Q: What does r2SCAN give for hexagonal GdH3 (10-11) (space group P-3c1) (terminated by 2 H, with H and Gd beneath)?
A: The surface formation energy is 1.10 J m-2.

Task: estimate the r2SCAN+rVV10 with HSE06 band edges result for a N dopant on a S site in rhombohedral Cd4SeS3 (space group R3m) (site 3a at 0 0 0.06, in the growth that favours it most) (remark: further charges may be stable).
Answer: midgap formation energy 2.88 eV